{"compound": "bcc barium", "system": "La_Ba defect, 1 in 32", "method": "optB88-vdW", "remark": "doubtful: it includes the strain energy of another functional's geometry", "ΔE_sub [eV]": 0.33}
{"compound": "ordered Cd0.5Hg0.5Te", "space_group": "No. 115", "method": "DFT (LDA)", "remark": "doubtful: it includes the strain energy of another functional's geometry", "energy of mixing ΔE_mix (reference states: CdTe and HgTe, both in space group F-43m) [meV/atom]": 4.594}
{"compound": "ordered Ta0.5Nb0.5N", "space_group": "No. 25", "method": "DFT (PBEsol)", "atomic volume [Å³ per atom]": 10.6}
{"compound": "hafnium germanate (HfGeO4)", "space_group": "No. 11", "method": "SCAN", "remark": "doubtful", "orientationally averaged effective hole mass (harmonic average) [m₀]": 2.323}
{"compound": "(010) ordered NiGe0.5Si0.5 surface", "space_group": "No. 31", "system": "5.3 Å film", "method": "DFT (PBEsol)", "work function φ [eV]": 4.74}
{"compound": "YScInN3", "space_group": "P3m1", "system": "neutral Sc-on-In antisite, 24-atom cell", "method": "DFT (PBEsol)", "calculated maximum gap around the Fermi energy [eV]": 0.870, "calculated HOMO-LUMO gap [eV]": 0.870}
{"compound": "tin titanium oxide SnTiO4", "space_group": "No. 47", "method": "DFT (PBEsol)", "arithmetic mean of the Voigt and Reuss shear moduli [GPa]": 98.66, "E_Hill [GPa]": 255.8}
{"compound": "scandium tantalum boride ScTaB4", "space_group": "No. 47", "system": "neutral Vac_Sc defect, 24-atom cell", "method": "DFT (PBEsol)", "density of states within about 0.4 eV of the Fermi energy [states/eV per atom]": 0.173}
{"compound": "Zn3InSe3S", "space_group": "No. 123", "method": "DFT (LDA)", "remark": "doubtful: the cell and its end members may not have kept one structure", "energy of mixing ΔE_mix (reference states: In4Se3S and Zn4Se3S, both in space group Pm-3m) [meV/atom]": -6.868}
{"compound": "B1 lead selenide", "system": "neutral Pb_i defect, 32-atom cell, Pb-rich", "method": "DFT (PBEsol)", "remark": "doubtful", "defect formation enthalpy ΔH_f [eV]": 2.58}
{"compound": "(100) ordered SrZr0.5Ti0.5O3 surface", "space_group": "No. 87", "system": "11.1 Å film", "method": "HSE06+D3(BJ)", "calculated direct band gap [eV]": 4.712}
{"compound": "MgCd2TeS2", "space_group": "No. 9", "method": "PBE+D3(BJ)", "remark": "doubtful: it includes the strain energy of another functional's geometry", "energy of mixing ΔE_mix (reference states: MgCd2S3 and MgCd2Te3, both in space group Imm2) [meV/atom]": 8.377}
{"compound": "M'-yttrium tantalate", "space_group": "No. 13", "system": "neutral Vac_Ta defect, 24-atom cell", "method": "DFT (PBE)", "total spin magnetic moment of the cell [Bohr magnetons]": 5, "maximum atom-resolved spin moment [Bohr magnetons]": 0.852}
{"compound": "PdPtSe2S2", "system": "2D sheet", "method": "DFT (r2SCAN)", "E_vac − E_CBM [eV]": 4.06}
{"compound": "TiHfCN", "space_group": "R-3m", "system": "(11-20) surface, 4.7 Å film", "method": "DFT (PBEsol)", "work function φ [eV]": 3.58}
{"compound": "titanium chromium chloride TiCrCl6", "space_group": "No. 5", "system": "2D sheet, 1 layer", "method": "rev-vdW-DF2", "maximum atom-resolved spin moment [Bohr magnetons]": 2.987}
{"compound": "ordered Sc2Mg0.5Zn0.5S4", "space_group": "No. 216", "system": "neutral Vac_S defect (next to 1 Mg and 3 Sc), 28-atom cell", "method": "DFT (PBEsol)", "calculated maximum gap around the Fermi energy [eV]": 0.877, "calculated HOMO-LUMO gap [eV]": 0.000}
{"compound": "Zr5CuSn3 intermetallic", "space_group": "No. 193", "system": "neutral Cu_i defect, 36-atom cell", "method": "DFT (PBE)", "greatest distance moved by any host atom [Å]": 1.073}
{"compound": "ordered Sr1.5Ca0.5AsH", "space_group": "No. 69", "method": "DFT (PBEsol)", "atomic volume [Å³ per atom]": 24.5}
{"compound": "Sc3InAlGaN6", "space_group": "No. 8", "method": "DFT (PBEsol)", "remark": "doubtful", "orientationally averaged effective hole mass (harmonic average) [m₀]": 0.674}
{"compound": "SiGe5C4", "space_group": "Cm", "method": "GFN1-xTB (tight binding)", "remark": "doubtful: it relaxed to a cell whose proportions differ from the given one's by over 8%", "density of states within about 0.4 eV of the Fermi energy [states/eV per atom]": 0.167, "largest normal-mode wavenumber at the simulation cell's Brillouin-zone center [cm-1]": 1004, "energy of mixing ΔE_mix (reference states: Si3C2 and Ge3C2, both in space group Cm) [meV/atom]": 59.66}
{"compound": "Co2Al3 intermetallic", "space_group": "No. 12", "system": "Fe_Co defect, 16.7% Fe", "method": "DFT (PBE)", "density of states within about 0.4 eV of the Fermi energy [states/eV per atom]": 0.575}
{"compound": "ordered In0.5Ga0.5Se", "space_group": "No. 186", "system": "2D sheet, 2 layers", "method": "PBE+D3", "remark": "doubtful", "ionization potential [eV]": 5.42}
{"compound": "ordered Sn0.2Si0.1Ge0.7", "space_group": "No. 8", "system": "neutral Vac_Sn defect (next to 4 Ge), 30-atom cell", "method": "DFT (r2SCAN)", "average outward breathing displacement of the defect's nearest neighbours [Å]": -0.355, "greatest distance moved by any host atom [Å]": 0.510}